Calculated properties

| Formula | Space group | Case | Method | Remark | Result |
|---|---|---|---|---|---|
| antifluorite Li2Te | - | +2.4% uniaxial strain along [111] | vdW-DF | - | hole mass (harmonic mean over directions) 0.541 m_e; energy relative to the unstrained cell 2.240 meV/atom; uniaxial stress, positive in tension 1.013 GPa |
| rock-salt CaS | Fm-3m | at 2 GPa | PBEsol | - | hole mass (harmonic mean over directions) 0.462 m_e; shear modulus (Hill average) 44.73 GPa; Young's modulus (Hill average) 110.6 GPa; elastic constant C11 159.5 GPa; elastic constant C12 25.02 GPa |
| rutile SnO2 | P42/mnm | - | PBE | - | hole mass (harmonic mean over directions) 1.455 m_e |
| BeZn2S3 | P3m1 | - | PBEsol | - | hole mass (harmonic mean over directions) 0.432 m_e; shear modulus (Hill average) 40.09 GPa; Young's modulus (Hill average) 103.7 GPa; elastic constant C11 140.5 GPa; elastic constant C12 55.29 GPa |
| InAl2N3 | I-4m2 | -1.5% biaxial strain in the (001) plane | GLLB-SC | doubtful | hole mass (harmonic mean over directions) 0.625 m_e |
| c-BP | - | +0.75% biaxial strain in the (110) plane | GFN1-xTB (tight binding) | - | hole mass (harmonic mean over directions) 0.237 m_e; energy relative to the unstrained cell 1.668 meV/atom; mean in-plane stress, positive in tension 2.939 GPa |
| Sr3PbSe4 | Pm-3m | - | GLLB-SC | - | hole mass (harmonic mean over directions) 0.180 m_e |
| rock-salt BaTe | - | - | revPBE | - | hole mass (harmonic mean over directions) 0.288 m_e |
| ScAlAs2 | P3m1 | - | PBEsol | doubtful | hole mass (harmonic mean over directions) 2.088 m_e |
| rock-salt RbF | Fm-3m | at 1 GPa | PBEsol | doubtful | hole mass (harmonic mean over directions) 2.508 m_e |
| TlBiS2 | R-3m | - | r2SCAN | - | hole mass (harmonic mean over directions) 0.241 m_e |
| calcite-type AlBO3 | R-3c | - | GLLB-SC | - | hole mass (harmonic mean over directions) 1.451 m_e |